Simulation summary

formula & symmetry & system & theory & remark & result \\
\hline
USeO₅ & P2₁/m, No. 11 & - & r2SCAN+D3(BJ) & doubtful & me* 8.03 m_e \\
TiVO₄ & Pca2₁, No. 29 & Fe-on-vanadium substitution, substituted fraction x = 1/8 & PBE0 & doubtful: the cells may differ in a second way, such as a distortion that only some of them made, so their differences needn't come from the stated change & computed max. energy gap near EF 3.202 eV; computed energy gap between occupied and unoccupied states 3.202 eV \\